A Sb vacancy next to Ga on the Sb site in gallium antimonide (charge -1, atom: Sb with 4 Ga at 2.65 to 2.68 Å, 4.3 Å from the defect) was studied in r2SCAN ΔSCF (remark: such values missed their lab check, which had only other elements; one k-point can split like atoms by about 0.3 eV), where its core-level Sb 3d binding-energy shift (relative to the perfect crystal) equals -0.30 eV, its initial-state part of the Sb 3d shift (relative to the perfect crystal) equals -0.29 eV and its final-state (screening) part of the Sb 3d shift (relative to the perfect crystal) equals -0.01 eV.